Formula	System	Functional	Remark	Result
amorphous In-Ga-Zn-O (In:Ga:Zn = 2:3:1)	Ga atom (bonded to 6 O; to 5 O without the defect; 2.05 Å from the defect) at an O vacancy (charge +2; the missing O was bonded to 1 In, 2 Ga and 1 Zn; nearest metals In at 2.0 Å, Ga at 2.0 Å, Zn at 2.2 Å, Ga at 2.4 Å and Ga at 3.4 Å)	LAK on r2SCAN geometries	such values missed their lab check; a learned potential made the glass; includes a lasting rearrangement of the glass	quadrupole coupling C_Q of ⁷¹Ga 10.8 MHz
InGaZnO₄ in a low-density amorphous state at 4.75 g/cm³	Ga atom (bonded to 4 O; 2.99 Å from the defect) at an O vacancy (charge 0; the missing O was bonded to 2 In and 1 Ga; nearest metals In at 1.5 Å, Ga at 1.7 Å, Zn at 2.5 Å, In at 2.7 Å and Ga at 3.0 Å)	DFT (r2SCAN)	such values missed their lab check; a learned potential made the glass; includes a lasting rearrangement of the glass	quadrupole coupling C_Q of ⁷¹Ga 11.8 MHz; field-gradient asymmetry η 0.46
Ga-Zn-O in the amorphous phase (Ga:Zn at. ratio 5:1)	Ga atom (bonded to 5 O at 1.87 to 2.01 Å), quenched sample no. 6, free of defects	HSE06 on r2SCAN geometries	such values missed their lab check; a learned potential made the glass; the sign means little, as η is near 1	quadrupole coupling C_Q of ⁷¹Ga -8.3 MHz
Ga-Zn-O in the amorphous phase (Ga:Zn at. ratio 1:2)	Ga atom (bonded to 4 O; to 5 O without the defect; 2.51 Å from the defect) at an O vacancy with one H 2.8 Å away (charge -1; as H on metal; the missing O was bonded to 3 Ga; the metals nearest to the vacant site are Ga at 1.5 Å, Ga at 1.6 Å, Ga at 2.5 Å, Zn at 3.3 Å and Zn at 3.7 Å)	DFT (r2SCAN)	such values missed their lab check; a learned potential made the glass; metals trap two of the electrons, and in HSE06 such forms are almost never as stable as charge +1	quadrupole coupling C_Q of ⁷¹Ga -20.8 MHz; field-gradient asymmetry η 0.53
Ga-Zn-O in the amorphous phase (Ga:Zn at. ratio 2:1)	Ga atom (bonded to 4 O at 1.80 to 1.90 Å) (the lower in coupling of 2 such), quenched sample no. 5, free of defects	HSE06 on r2SCAN geometries	such values missed their lab check; a learned potential made the glass	quadrupole coupling C_Q of ⁷¹Ga 20.8 MHz
In-Ga-O in the amorphous phase (In:Ga at. ratio 1:2)	Ga atom (bonded to 4 O; 2.48 Å from the defect) at interstitial H (charge -1; as a hydroxyl; nearest metals Ga at 2.4 Å, Ga at 2.5 Å, Ga at 2.8 Å, In at 2.9 Å and In at 3.2 Å)	HSE06 on r2SCAN geometries	such values missed their lab check; a learned potential made the glass; metals trap two of the electrons, and in HSE06 such forms are almost never as stable as charge +1; includes a lasting rearrangement of the glass; the sign means little, as η is near 1	quadrupole coupling C_Q of ⁷¹Ga -15.2 MHz
amorphous Ga-Zn oxide (Ga:Zn = 1:1)	Ga atom (bonded to 4 O; 2.44 Å from the defect) at interstitial H (charge -1; as a hydroxyl; nearest metals Zn at 2.2 Å, Zn at 2.3 Å, Ga at 2.4 Å, Ga at 2.5 Å and Zn at 2.6 Å)	LAK on r2SCAN geometries	such values missed their lab check; a learned potential made the glass; metals trap two of the electrons; includes a lasting rearrangement of the glass	quadrupole coupling C_Q of ⁷¹Ga 22.3 MHz
amorphous In-Ga-Zn-O (In:Ga:Zn = 3:2:1)	Ga atom (bonded to 5 O at 1.92 to 1.95 Å), quenched sample no. 3, free of defects	DFT (r2SCAN)	such values missed their lab check; a learned potential made the glass	quadrupole coupling C_Q of ⁷¹Ga 12.9 MHz; field-gradient asymmetry η 0.87
am-Ga₂O₃	Ga atom (bonded to 4 O; 2.63 Å from the defect) at interstitial H (charge +1; as a hydroxyl; nearest metals Ga at 2.4 Å, Ga at 2.5 Å, Ga at 2.5 Å, Ga at 2.6 Å and Ga at 3.0 Å)	HSE06 on r2SCAN geometries	such values missed their lab check; a learned potential made the glass	quadrupole coupling C_Q of ⁷¹Ga -12.7 MHz
In-Ga-O in the amorphous phase (In:Ga at. ratio 1:5)	Ga atom (bonded to 4 O; 3.87 Å from the defect) at interstitial H (charge -1; as H on metal; nearest metals Ga at 1.6 Å, Ga at 1.9 Å, Ga at 2.6 Å, Ga at 2.9 Å and Ga at 3.0 Å)	DFT (r2SCAN)	such values missed their lab check; a learned potential made the glass; usually not the lowest form at this charge	quadrupole coupling C_Q of ⁷¹Ga -11.0 MHz; field-gradient asymmetry η 0.87
amorphous In-Ga-Zn-O (In:Ga:Zn = 1:3:2)	Ga atom (bonded to 5 O; to 4 O without the defect; 2.37 Å from the defect) at interstitial H (charge +1; as a hydroxyl; nearest metals Ga at 2.4 Å, Zn at 2.6 Å, In at 3.0 Å, Ga at 3.1 Å and Zn at 3.3 Å)	LAK on r2SCAN geometries	such values missed their lab check; a learned potential made the glass; the sign means little, as η is near 1	quadrupole coupling C_Q of ⁷¹Ga 13.5 MHz
amorphous In-Ga-Zn-O (In:Ga:Zn = 1:3:6)	Ga atom (bonded to 4 O; 2.34 Å from the defect) at two interstitial H from a split H2 (charge 0; as one H on metal and a hydroxyl; the metals nearest to either H are Zn at 1.7 Å, Zn at 1.8 Å, Ga at 2.3 Å, Zn at 2.5 Å and In at 2.7 Å)	HSE06 on r2SCAN geometries	such values missed their lab check; a learned potential made the glass	quadrupole coupling C_Q of ⁷¹Ga -21.4 MHz
In-Ga-O in the amorphous phase (In:Ga at. ratio 2:1)	Ga atom (bonded to 5 O at 1.88 to 1.96 Å), quenched sample no. 5, free of defects	DFT (r2SCAN)	such values missed their lab check; a learned potential made the glass	quadrupole coupling C_Q of ⁷¹Ga 23.7 MHz; field-gradient asymmetry η 0.32
In-Ga-O in the amorphous phase (In:Ga at. ratio 1:1)	Ga atom (bonded to 4 O; 3.87 Å from the defect) at interstitial H (charge -1; as H on metal; nearest metals Ga at 1.8 Å, In at 1.9 Å, In at 3.0 Å, In at 3.6 Å and In at 3.7 Å)	HSE06 on r2SCAN geometries	such values missed their lab check; a learned potential made the glass; usually not the lowest form at this charge; includes a lasting rearrangement of the glass	quadrupole coupling C_Q of ⁷¹Ga 26.4 MHz
amorphous In-Ga-Zn-O (In:Ga:Zn = 1:4:1)	Ga atom (bonded to 4 O at 1.81 to 1.99 Å), quenched sample no. 4, free of defects	DFT (r2SCAN)	such values missed their lab check; a learned potential made the glass	quadrupole coupling C_Q of ⁷¹Ga 30.2 MHz; field-gradient asymmetry η 0.44
amorphous In-Ga-Zn-O (In:Ga:Zn = 4:1:1)	Ga atom (bonded to 4 O; 2.44 Å from the defect) at an O vacancy with one H 4.0 Å away (charge -1; as H on metal; the missing O was bonded to 4 In; the metals nearest to the vacant site are In at 1.7 Å, In at 1.9 Å, In at 2.0 Å, Zn at 3.7 Å and Ga at 3.8 Å)	HSE06 on r2SCAN geometries	such values missed their lab check; a learned potential made the glass; metals trap two of the electrons, and in HSE06 such forms are almost never as stable as charge +1	quadrupole coupling C_Q of ⁷¹Ga 15.0 MHz